According to DFT (r2SCAN), GeSi3Ti2 in C2 has a mean distance from Si to its 10 nearest neighbours of 2.695 Å and a mean distance from Ge to its 10 nearest neighbours of 2.697 Å. At the DFT (r2SCAN) level, Ta2SiGe3 in Amm2 shows a mean distance from Si to its 10 nearest neighbours of 2.758 Å. At the DFT (r2SCAN) level, Ge4Nb2Si2Ta in P1 shows a mean distance from Si to its 10 nearest neighbours of 2.753 Å.